Simulation summary

[PBEsol] La8Al2Sb2SeS3 [C2/m]: heat of formation = -1.4 eV per atom